Simulation summary

We ran rev-vdW-DF2//r²SCAN+rVV10 on the etch reaction Fe(s) + 2 HCl(g) + N2H4(g) → FeCl2(N2H4)(g) + H2(g) of bulk Fe (space group Im-3m) (remark: only r2SCAN+rVV10 has a lab check's verdict) and found that its overall reaction energy per atom removed is -0.20 eV.
When a Zn atom (with a share of the trapped electrons; neighbours O at 1.96, 1.99 and 2.07 Å; nearest metal Zn at 2.43 Å; 3.03 Å from the defect) at interstitial H (charge -1; as a hydroxyl; nearest metals Zn at 2.2 Å, Zn at 2.4 Å, Zn at 2.4 Å, Zn at 2.4 Å and Zn at 2.8 Å) in amorphous gallium-zinc oxide (1:5 Ga:Zn) is calculated with HSE06 ΔSCF on r²SCAN geometries (remark: not checked against measurements; a learned potential made the glass; it may ionize in a larger cell; metals trap two of the electrons, and in HSE06 such forms are almost never as stable as charge +1; includes a lasting rearrangement of the glass; without the cell's charged background, about 0.2 eV higher per unit of positive charge), the Zn 2p XPS binding energy shift vs. the mean over Zn atoms in the defect-free film is -0.75 eV.
We ran r²SCAN on an O–B defect pair (O_i–B_Si) in 4H-silicon carbide (4H polytype, charge -1, Cs symmetry, local vibrational mode: the 4th highest of 5, in a phonon gap) (remark: its lab check passed, but had no case like this) and found that its harmonic frequency ω is 708 cm-1 and its harmonic vibrational frequency with the defect's ¹¹B replaced by ¹⁰B is 716 cm-1.
When gaseous SnH2(OMe2) (name: (dimethyl ether)dihydridotin) is calculated with binary-encounter-Bethe (BEB) theory on G0W0 levels//ωB97X-D3(BJ) (remark: not checked against measurements), the electron ionization (EI) cross-section peak energy is 64 eV.
When AlN with dual cation substitution by Mg (16.7%) and Si (16.7%) in the layered-hexagonal (h-BN-type) phase, layers held planar (clamped to the wurtzite phase's (0001) plane at 0% biaxial strain, one quasi-random Al32Mg8Si8N48 cell) is calculated with LDA (remark: not checked against measurements), the energy relative to the wz film is 401.0 meV per formula unit.
When the exchange reaction TiH3F(g) + AlH3(g) → TiH4(g) + AlH2F(g) is calculated with collision-limit rate theory on CCSD(T)//ωB97X-D3(BJ) (remark: not checked against measurements; no saddle was found, and the real rate may be far lower; the pair may be trapped as a complex), the upper bound on log10(k∞/cm³ molecule⁻¹ s⁻¹) at 100 °C is -17.2, the upper bound on log10(k∞/cm³ molecule⁻¹ s⁻¹) at 200 °C is -15.5, the upper bound on log10(k∞/cm³ molecule⁻¹ s⁻¹) at 300 °C is -14.3 and the upper bound on log10(k∞/cm³ molecule⁻¹ s⁻¹) at 400 °C is -13.5.
We ran r²SCAN on a vacancy–S defect pair (V_As–S_As) in zinc-blende gallium(III) arsenide (net spin 0 μB at charge 0 and 1 μB at charge -1) (remark: the same atoms are lower as another defect; it has rearranged away from the named sites; one vibration describes it poorly; such barriers missed their lab check, and real ones can be far lower) and found that its electron capture barrier Eb (classical, CCD, initial charge state q = 0) is 0.11 eV.
We ran rev-vdW-DF2 on Cu(CH3C(O)CHC(CH2)O) adsorbed on Al/Cu-terminated η2-CuAl(001) (axes b < c < a) and found that its smallest bond length between Cu of the adsorbate and Al of the surface is 2.41 Å, its shortest bond between an Cu atom of the adsorbate and an Cu atom of the surface is 2.44 Å, its smallest bond length between C of the adsorbate and Al of the surface is 2.17 Å, its smallest bond length between O of the adsorbate and Al of the surface is 1.87 Å, its longest C–C bond in the adsorbed species is 1.49 Å and its maximum Cu-O bond length within the adsorbate is 2.22 Å.
We ran RPBE on a 6-atom Co cluster on the bare RuAl(110) surface (lowest form found, unreacted with the surface) (remark: the same calculation in r2SCAN+rVV10 missed its lab check) and found that its Eb = [n E_adatom/slab − E_cluster/slab − (n − 1) E_slab]/n is 0.34 eV, its detachment energy of one atom to an isolated adatom is 0.51 eV, its formation energy per atom with respect to bulk metal is 0.56 eV, its binding energy per atom relative to free atoms (positive = bound) is 3.79 eV and its fragmentation energy into adsorbed clusters of 3 and 3 atoms is 1.21 eV.
When a Cl atom (in Cl3Ti; bonded to Ti, and to Ti of the surface; one of 2 alike) of the adsorbed product of the step TiCl4 → TiCl3* + Cl* on bare rutile TiO2(110) (coverage 0.87 per nm²) is calculated with HSE06 ΔSCF on r²SCAN+rVV10 geometries (remark: its lab check passed, but had no case like this; the product may have lower forms), the Cl 2p3/2 core ionization energy (relative to the vacuum level of the surface with no adsorbate, calibrated using one experimental peak) is 204.19 eV.
When the reaction Ti(CH3)(NH2)Cp2* + H* → Ti(NH2)Cp2* + CH4* on N/Ti-terminated TiN(100) is calculated with optB88-vdW//rev-vdW-DF2 (remark: the same calculation in rev-vdW-DF2 missed its lab check), the ETS − EIS, with the reactants adsorbed separately as the initial state is 1.00 eV.
We ran HSE06 ΔSCF on r²SCAN+rVV10 geometries on a Si atom (in SiH3; bonded to 3 H, and to Si of the surface) of reacted Si2H6 (split into SiH3 (on Si) and SiH3 (on Ge)) on bare Si0.5Ge0.5(100), with buckled dimers (p(2×2)) (coverage 0.82 per nm²) (remark: its lab check passed, but had no case like this; one random arrangement of the alloy; other products may be lower) and found that its Si 2p3/2 core ionization energy (relative to the vacuum level of the surface with no adsorbate, calibrated using one experimental peak) is 104.79 eV and its Si 2p3/2 binding energy shift relative to the substrate peak is 0.57 eV.
We ran PBE0-D3(BJ)//ωB97X-D3(BJ) on the gas-phase ion-pair formation e⁻ + Zr(NHMe)(NMe2)3 → Zr(NMe2)3⁺ + NHMe⁻ + e⁻ (remark: not checked against measurements) and found that its thermodynamic threshold (T = 0 K) is 8.71 eV.
We ran PBEsol on the band of the umbrella of CH3 bonded to Si (2 modes per cell) at the reacting site after the step O-H* + SiMe3(OEt) → O-SiMe2(OEt)* + CH4 on (101)-oriented alpha-cristobalite SiO2 with 4.9 Q3 Si-OH surface sites per nm² (1.6 nm² cell) (remark: such values missed their lab check in r2SCAN+rVV10; the product may have lower forms) and found that its intensity-weighted mean harmonic frequency is 1222 cm-1.
When F on O's site next to Si on Hf's site in HfO2 (space group Pca21) (charge +1, at a 3-fold site of O, C1 symmetry, local vibrational mode: the 2nd highest of 3, mainly a stretch of O-Si) is calculated with HSE06 at r²SCAN's lattice (remark: its lab check passed, but had no case like this), the harmonic frequency ω is 933 cm-1.
When O vacancy close to the GaN(0001)/Al2SiO5 interface (2.6 Å into the amorphous Al2SiO5 from interface 1, the Ga face, (0001), of GaN against Al2SiO5, at a site bonded to 2 Si, Fermi level at the VBM of GaN, against O2 molecules) is calculated with r²SCAN (remark: one site in one model; not converged with the cell's size; not checked against measurements), the formation energy, charge state +1 is 4.03 eV.
When a kink on the close-packed B-type step (triangular microfacet) on the (111) surface of cubic aluminum (space group Fm-3m, no. 225) (unreconstructed, from the vicinal (17 19 9) surface with kinks 12.8 Å apart and terraces 8.2 Å wide) is calculated with PBEsol, the reduction in kink energy due to relaxation is 37 meV and the number of extra broken bonds per kink relative to the straight step (3.41 Å cutoff) is 1.
We ran r²SCAN on the Ar interstitial (Ar_i) in α-quartz germania (remark: the guest may have taken a host atom's site) and found that its Bader charge of the Ar atom in charge state +2 is 0.02 e.
When Rh at the Ga position (Rh_Ga) in beta-gallium(III) oxide (space group C2/m, no. 12) (charge +2, spin 1, on the Ga site with 6 O at a mean 2.00 Å, about Cs symmetry, nucleus: Rh with 6 O at 1.91 to 2.01 Å, part of the defect and with the most spin) is calculated with r²SCAN on HSE06 geometries, the ∫(ρ↑ − ρ↓) dV over the atom's Voronoi cell is 0.995 electrons.
We ran rev-vdW-DF2 on Rh(CH3)(CO)2* + H* → Rh(CO)2* + CH4* on Rh(100) (remark: this method missed its lab check; the saddle is only one stage's, and another may be higher; DFT didn't follow the whole path) and found that its ETS − EIS, with the reactants adsorbed separately as the initial state is 0.51 eV.
We ran HISS on interstitial O near the interface of amorphous ZrO2 on amorphous Al2O3 (4.9 Å into the amorphous Al2O3 from interface 1, bonded to 2 Al + 1 O at charge +2, bonded to 4 Al at charge -2, Fermi level at the VBM of amorphous ZrO2, against O2 molecules) (remark: one site in one model; not converged with the cell's size; not checked against measurements) and found that its formation energy, charge state +2 is -1.30 eV.
When SnO2 (P42/mnm) with Te on 4.17% of the Sn sites (1.1×10²¹ cm⁻³) (periodic array of neutral dopants, at the undoped r2SCAN lattice, no spin-orbit coupling) is calculated with HSE06 on r²SCAN geometries (remark: not checked against measurements; the conduction band edge is ill-defined), the doping-induced shift of the lowest level of the split conduction band edge is -1.336 eV, the spectral weight of the lowest CBM-derived level is 44 %, the ΔE of the second-lowest split CBM level (doped minus undoped) is 0.680 eV and the spectral weight of the second-lowest sublevel of the split CBM is 55 %.
When the reaction La-O + HCl → La-Cl + H-O of one molecule with one La-O bond in amorphous La2O3 (at one 2.33 Å bond picked for a low transition state, with the attacked La bonded to 5 O, and the leaving O to 3 La at angles of 104° and 141° to the bond) is calculated with r²SCAN+rVV10 (remark: this method missed its lab check on reaction energies; a learned potential made the glass; other bonds change too; the search is unsure in glasses with a metal; the molecule falls apart with no barrier; the attacked bond doesn't fully break), the Gibbs free energy of reaction at 25 °C with each gas at 1 bar is -2.31 eV, the Gibbs free energy of reaction at 400 °C with each gas at 1 bar is -1.71 eV and the Gibbs free energy of reaction at 900 °C with each gas at 1 bar is -0.95 eV.
We ran HSE06 on a Zn–Fe defect pair (Zn_Ga–Fe_Ga) in wurtzite gallium(III) nitride (charge 0, spin 2, about C1 symmetry, nucleus: Ga with 4 N at 1.94 to 1.98 Å, 3.2 Å from the atom with the most spin) (remark: the isotropic part lacks core polarization) and found that its isotropic hyperfine parameter a(⁶⁹Ga) is 12.6 MHz and its b(⁶⁹Ga) (axial hf term, A∥ = a + 2b) is 1.43 MHz.
When a Cl atom (in Cl3Zr; bonded to Zr; one of 3 alike) of reacted ZrCl4 (split into Cl3Zr (on Si) and Cl (on Si)) on clean Si(111)-(2×2) adatom–rest-atom surface (coverage 0.65 per nm²) is calculated with r²SCAN ΔSCF on r²SCAN+rVV10 geometries (remark: not checked against measurements; the real surface's full reconstruction is left out; other products may be lower), the ΔBE(Cl 2p3/2) vs. Cl bonded to Zr in ZrCl4(g) is -2.54 eV, the initial-state term of ΔEB(Cl 2p3/2) relative to Cl attached to Zr in ZrCl4 gas is -0.86 eV and the final-state contribution to the Cl 2p3/2 core-level shift relative to Cl bonded to Zr in gas-phase ZrCl4 is -1.68 eV.
When the reaction WOCl4* → WCl4* + O* on Si-terminated tetragonal WSi2(112) precovered with 14.5 Si per nm² (1.24 nm² cell) is calculated with rev-vdW-DF2 (remark: the barrier may be too high, as the path starts above the reactants' lowest state; the saddle has no imaginary mode on a rigid slab; the search may have missed a lower arrangement of the layer; further bonds break past the saddle), the breaking W-O bond distance at the TS is 2.88 Å, the q_ads(TS), net Bader charge is -2.54 e and the ZPE correction to Ea,fwd is -0.02 eV.
We ran r²SCAN+rVV10 on the reaction Si-C + CH3OH → Si-OCH3 + H-C of one molecule with one Si-C bond in amorphous silicon oxycarbide with 9% C and no H (modelled as Si42C10O64) (at one 1.93 Å bond picked as typical, with the attacked Si bonded to 2 O and 2 C, and the leaving C to 4 Si at angles of 109°, 113° and 117° to the bond) (remark: barely checked against measurements; the glass is a bond-switching model; other bonds change too; probably about 0.2 eV too low, to judge by coupled cluster on molecules; includes the molecule's move from another atom, where it may react more easily) and found that its activation energy Ea from the lowest-energy pre-reaction state at the bond is 4.02 eV.
We ran r²SCAN-D4/SMD//B3LYP-D4 on the aqueous cleavage of the Nb-O bond of NbO(OH)2-ONbO(OH)2 (a cluster model of Nb2O5) by H3PO4 (3 further explicit waters, etchant at 1 mol/L, an alternative to the lowest path found, a path on which the metal first binds the new group) (remark: this method missed its lab check; rough, as a constrained structure stands in for a saddle; the metal has fewer neighbors than in many solids, so may react far more easily than its film; the metal may hold too few waters; ωB97M-V's barriers on metals are below measured ones; forms with a further bridge, which can be much lower, were left out) and found that its free energy of activation ΔG_act (25 °C, max. rise from reactants or any prior minimum) is 43.6 kJ/mol.
When an O vacancy (charge +2; at the interface; nearest its centre are O at 1.5 Å, Ga at 1.9 Å and Al at 1.9 Å) in a stack of Al2O3 on cation-terminated In0.5Ga0.5As(001) is calculated with PBEsol on HSE06 geometries (remark: atoms' shifts narrowly missed their lab check; one small model of the interface; the alloy is an ordered stand-in), the O 1s ΔBE due to the defect (initial state, single atom, r = 3.6 Å from the defect centre) is 0.36 eV, the In 3d ΔBE due to the defect (initial state, single atom, r = 4.0 Å from the defect centre) is 0.36 eV, the Al 2p ΔBE due to the defect (initial state, single atom, r = 4.0 Å from the defect centre) is 1.14 eV, the defect-induced initial-state O 1s binding-energy shift for one atom 4.1 Å from the defect center (lower-valued of 2 site types at that distance) is 0.37 eV and the initial-state contribution to the defect-induced O 1s binding-energy shift ΔEB of an individual atom 4.1 Å from the defect center (algebraically higher of 2 distinct shifts at that distance) is 0.45 eV.
We ran HISS on H_i in a-In-Zn-O (In:Zn = 2:1) (168-atom sample no. 6, Fermi level at the conduction band minimum, against ½H2) (remark: a learned potential made the glass; not checked against measurements) and found that its formation energy E^f[X^q] of the lowest-energy site, q = +1 is -1.02 eV.
When single Ga atom on freestanding 1T-ZrS2 monolayer with two S vacancies at nearest sites on opposite faces (at the transition state for passing through) is calculated with r²SCAN+rVV10, the magnitude of z relative to the sheet midplane is 0.01 Å, the electrons lost by Ga according to Bader charge analysis is -0.37 e, the nearest-neighbour Ga–Zr distance is 2.61 Å and the distortion energy of the sheet is 1.19 eV.
We ran G0W0@ωB97X-D3(BJ)//ωB97X-D3(BJ) on gaseous ZnCl2(py) (name: dichloro(pyridine)zinc) (remark: not checked against measurements) and found that its binding energy of the occupied level numbered 20 from the HOMO, degenerate sets counted once is 23.5 eV, its binding energy of the occupied level numbered 21 from the HOMO, degenerate sets counted once is 23.7 eV, its binding energy of the occupied level numbered 22 from the HOMO, degenerate sets counted once is 25.4 eV, its binding energy of the occupied level numbered 23 from the HOMO, degenerate sets counted once is 26.4 eV and its binding energy of the occupied level numbered 24 from the HOMO, degenerate sets counted once is 30.5 eV.